DFT results

Ag2BaPbZn [Imm2] / rev-vdW-DF2 (remark: doubtful: it includes the strain energy of another functional's geometry) / formation enthalpy: -0.23 eV per atom
SnZn3 [Pm-3m] / DFT (LDA) / bulk elastic modulus: 77 GPa
CuMoTi6 [Pmmm] / MACE-MPA-0 (machine-learned potential) / bulk elastic modulus: 119 GPa
Ge2MnPdY [I-4m2] / PET-OMat-S (machine-learned potential) / elastic stiffness coefficient c44: 47.09 GPa / Poisson's ratio (Voigt–Reuss–Hill average): 0.313 / speed of sound (longitudinal, polycrystalline): 4.547 km/s / polycrystalline transverse sound velocity: 2.373 km/s / Debye temperature ΘD from the average sound velocity: 300.4 K
ordered Cd0.25Mg0.75S0.625Te0.375 [P3m1], ε_biax = -0.5% in the (0001) plane / hybrid DFT (HSE06) / conduction-band effective mass: 0.27 m₀
RuO4 [C2/c], -1% biaxial strain in the (001) plane / r2SCAN+rVV10 / E_strain: 0.630 meV/atom / ⟨σ∥⟩ (tension positive): -0.468 GPa
ordered Ba0.5Sr0.5ZrO3 [Imm2] / DFT-PBEsol / average volume per atom: 14.2 Å³ per atom
Cu5IrNi [Cm] / PET-OMat-S (machine-learned potential) / bulk elastic modulus: 175 GPa
CGe7 [P-43m] / CHGNet 0.3.0 (machine-learned potential) / average volume per atom: 20.2 Å³ per atom
C4H12Br6O4Ta2 [P-1], at 0.5 GPa / HSE06+D3(BJ) (remark: doubtful) / conduction-band effective mass: 7.12 m₀
CrH6Rb3 [Fm-3m] / N12 / average volume per atom: 16.9 Å³ per atom
ordered Mg0.5Cd0.5SiAs2 [I-4] / DFT (r2SCAN) / average volume per atom: 23.6 Å³ per atom
Ta2MoO8 [Cmm2], +2.4% biaxial strain in the (100) plane / PBE0@PBE / calculated electronic band gap: 3.56 eV
BrCa2H3 [P-3m1], uniaxial strain ∥ [0001]: +0.8% / DFT (r2SCAN) / E_strain: 0.188 meV/atom / σ (uniaxial, tension positive): 0.670 GPa
AlMn3 [P6_3/mmc] / r2SCAN+rVV10 (remark: not the ground state) / magnetic moment: 2.54 μB/atom
Ag4As2Mg [R-3m] / PET-OMat-S (machine-learned potential) / formation enthalpy: -0.05 eV per atom
ordered LaAs0.5Sb0.375P0.125 [I4/mmm], uniaxial strain ∥ [001]: +3% / SOGGA / average volume per atom: 30.5 Å³ per atom
Co2IrNb2Ru3 [Pmm2], at 15 GPa / BEEF-vdW / mean density of states in a window of roughly ±0.2 eV centred on EF: 0.970 states/eV per atom
O9Pb3SrTa2 [P-3m1] / MS1 (remark: doubtful) / conduction-band effective mass: 0.51 m₀
Ag2Ni [C2/m], at 16 GPa / hybrid DFT (HSE06) (remark: doubtful: the cell isn't fully relaxed) / mean density of states in a window of roughly ±0.2 eV centred on EF: 0.255 states/eV per atom / spin polarisation in the vicinity of the Fermi level: -17.20 % / largest local spin magnetic moment μ_spin: 0.944 μB
FeIO6Rb [P312], at 10 GPa / hybrid DFT (HSE06) / largest local spin magnetic moment μ_spin: 1.902 μB
NiSi3Sr2 [P-62m] / PET-OMat-S (machine-learned potential) / elastic stiffness coefficient c44: 26.95 GPa / Poisson's ratio (Voigt–Reuss–Hill average): 0.271 / speed of sound (longitudinal, polycrystalline): 4.770 km/s / polycrystalline transverse sound velocity: 2.673 km/s / Debye temperature ΘD from the average sound velocity: 315.3 K
NiPd3Rh [Cm] / mBEEF / magnetic moment: 0.67 μB/atom
AlCo2Cu2Ir [Imm2] / hybrid DFT (HSE06) / magnetic moment: 0.79 μB/atom
PbGe14Si [P3m1], at 2 GPa / DFT-PBEsol / mean density of states in a window of roughly ±0.4 eV centred on EF: 0.123 states/eV per atom
CuPbS3Y [P2_1/m] / PET-MAD-S 1.6 (machine-learned potential) / formation enthalpy: -1.34 eV per atom
moganite (SiO2) [C2/c], +3% shear strain between [010] and [001] / HSE06+BSE / lowest direct exciton binding energy: 1.102 eV / BSE refractive index at 589 nm: 1.603; vs experimental value: unstrained SiO2 (tridymite): refractive index 1.47 (average); unstrained SiO2 (α-quartz, P3121): exciton binding energy 0.6 eV (single crystal, approximate, absorption edge minus first exciton peak)
InN [P63/mmc] / r2SCAN50 / calculated electronic band gap: 2.93 eV; vs experimental value: InN (phase not stated): band gap 0.7 eV (approximate, revised value)
ordered Sn0.25Ge0.75Se0.75Te0.25 [Pm], ε_biax = -1.2% in the (001) plane / rev-vdW-DF2 (remark: doubtful: the gap is so narrow that the bands may be inverted) / harmonic mean of the directional hole effective masses: 0.323 m₀
Pd6MnNiS8 [P2/m], +1% uniaxial strain along [100], other dimensions held / DFT-PBEsol / calculated electronic band gap: 0.00 eV
Ag2ZnSnS4 [Ama2] / r2SCAN50 / calculated electronic band gap: 3.63 eV
rock-salt CaO [Fm-3m], +2.4% uniaxial strain along [110], other dimensions held / rigid-ion Morse (force field) / E_strain: 4.698 meV/atom / σ (uniaxial, tension positive): 4.487 GPa